IrGa4Al intermetallic (I4/mcm, tetragonal), -2.4% equibiaxial strain in (001) | HSE06 hybrid DFT | volume 16 Å³ per atom
Rb3Cs3Cd6AsP5 (P31m) | PET-OMat-S (machine-learned potential) | shear modulus (Hill average) 16.64 GPa | Young's modulus (Hill average) 40.61 GPa | elastic constant C11 67.37 GPa | elastic constant C12 20.55 GPa | elastic constant C13 6.43 GPa | elastic constant C33 33.62 GPa
MgCoPI (Pmm2, orthorhombic) | MACE-MPA-0 (machine-learned potential) | lowest optical phonon at the zone centre (negative if imaginary) -41.14 cm⁻¹
Cd3MgS2Te2 (Pmm2, orthorhombic), +1.6% biaxial strain parallel to (100), zero out-of-plane strain | BLYP+D3 | hole mass (harmonic mean over directions) 0.273 m_e | energy relative to the unstrained cell 5.240 meV/atom | mean in-plane stress, positive in tension 1.707 GPa